{"formula": "Ta4Co3Ni", "sg": "Amm2", "xc": "DFT (PBEsol)", "remark": "without LO-TO splitting", "maximum zone-center phonon frequency (no LO-TO splitting) [cm^-1]": 243}